DFT results

Ni2BaAs2O8 (space group R-3, #148), P-on-As substitution, 1-in-8 replacement / HSE06 / calculated largest gap near EF 4.802 eV / calculated occupied-unoccupied gap 4.802 eV / net magnetic moment of the simulation cell (spin only) 16 μ_B / largest atomic spin magnetic moment 1.754 μ_B